r2SCAN+rVV10, harmonic gives Cs₂AgYCl₆ (space group Fm-3m) a lowest Γ-point optical phonon frequency (r2SCAN, negative if imaginary) of 21 1/cm, a highest optical phonon frequency at the Gamma point calculated with r2SCAN without LO/TO splitting of 305 1/cm, a lowest r2SCAN phonon frequency at zone-boundary points q = G/2 (negative if imaginary) of 26 1/cm, a largest-magnitude imaginary frequency in the r2SCAN phonon spectrum (shown as negative, 0 if none) of 0 1/cm, a r²SCAN maximum phonon frequency ω_max of 319 1/cm and a centre of gravity of the r²SCAN vibrational density of states of 115 1/cm.